DFT results

With r²SCAN, we obtain for EuZnIO6 in P312 a ΔHf of -1.48 eV atom⁻¹.

Calculations on hexagonal Laves phase FeBe₂ with r²SCAN yield a ΔHf of -0.23 eV atom⁻¹.

Calculations on tetragonal Li1 Rb1 Se1 in P4/nmm with GGA-PBE yield a calculated energy band gap of 2.29 eV.

With r²SCAN, we obtain for MgRu2P2 in I4/mmm a cell volume per atom of 14.8 Å^3/atom.